Calculated properties

* BeTlSbCl6 [P3], two-dimensional structure, 2 ML: HSE06 (remark: doubtful) ionization potential 5.1 eV
* CuCd2GaS4 (010) surface [Cm], 7.8 Å slab: r2SCAN mean nearest-neighbor separation 2.297 Å, distance between the top and bottom atomic planes of the slab 6.842 Å, minimum interatomic distance 2.198 Å
* Sc4ZrNi2Bi [Fmmm]: r2SCAN length of lattice vector a 9.840 Å, lattice parameter b 9.845 Å, length of lattice vector c 13.53 Å
* NiIn2 [Fm-3m]: r2SCAN cell volume per atom 20 Å^3/atom